Computed values

crystal & symmetry & case & functional & remark & result \\
\hline
monoclinic Zn2Cd2S3Te & Pm & neutral S-site vacancy (site 1 of 3), 32-atom cell, from the pure elements & r²SCAN & - & defect formation enthalpy ΔH_f 3.48 eV \\
rhombohedral Zn5Cd2BeTe8 & R3m & - & HSE & - & theoretical maximum gap around the Fermi energy 1.873 eV; theoretical energy gap between occupied and unoccupied states 1.873 eV \\
lithium niobate-type zinc metagermanate & - & Al substituting for Zn, 1 in 8 & GGA-PBEsol & - & substitutional energy -2.65 eV \\
NiAgAl2 & P4/mmm & - & HSE & - & electronic density of states near the Fermi level (within about 0.4 eV) 0.197 states/eV per atom \\
trigonal MoBaSbO6 & P312 & neutral Ba self-interstitial, 27-atom cell & rVV10 & - & electronic density of states near the Fermi level (within about 0.4 eV) 0.300 states/eV per atom \\
trigonal Sn2TeS6 & P-31m & 2D sheet, 4 layers & HSE06+D3 & - & electron affinity χ 4.76 eV \\
RuNiCu2Al4 & Amm2 & neutral Ni-on-Ru antisite, 32-atom cell, from the pure elements & r²SCAN+rVV10 & - & defect formation enthalpy ΔH_f 0.53 eV \\
rhombohedral Ag6Au7 & R-3m & - & r²SCAN+rVV10 & - & electronic density of states near the Fermi level (within about 0.4 eV) 0.245 states/eV per atom \\
LaLuO3 & C2/m & - & r²SCAN & - & bulk modulus 130 GPa \\
hexagonal Pd2HfMg & P63/mmc & neutral Pd antisite on the Mg site, 32-atom cell, from the pure elements & PET-OMat-S (machine-learned potential) & - & defect formation enthalpy ΔH_f 0.20 eV \\
triclinic Sn5Pt5Nb4 & P1 & - & r²SCAN & - & theoretical maximum gap around the Fermi energy 0.953 eV; theoretical energy gap between occupied and unoccupied states 0.953 eV \\
Fe3Pt2Ni5 & P4/mmm & - & SevenNet-0 (machine-learned potential) & - & c44 80.93 GPa; Poisson's ratio (Hill) 0.384; longitudinal sound velocity v_l (polycrystalline) 5.141 km s⁻¹; aggregate shear-wave velocity V_S 2.232 km s⁻¹; Debye temperature from elastic constants 326.6 K \\
cubic Tl2PdCl6(110) slab & Fm-3m & 13.7 Å film & optB88-vdW & - & electron affinity χ 6.48 eV \\
rhombohedral silicon monophosphide (SiP) & R3m & 2D sheet, 2 layers & HSE06+D3 & - & electron affinity χ 4.35 eV \\
double perovskite NiMnSc2O6 & - & - & r²SCAN+rVV10 & not the ground state & theoretical band gap 1.82 eV \\
monoclinic ordered In0.5Al0.5Se & C2/m & - & SevenNet-0 (machine-learned potential) & - & volume 31.5 Å3/atom \\